First-principles data

ClF$_3$Ti [#88]; r2SCAN meta-GGA; compression modulus: 7 GPa
Ir$_3$RuSn$_8$ [#221]; r2SCAN meta-GGA; compression modulus: 127 GPa
Ag$_2$Cl$_6$Sn [#148]; r²SCAN+rVV10; compression modulus: 20 GPa
AlInN$_2$ [#1]; r²SCAN+rVV10; compression modulus: 175 GPa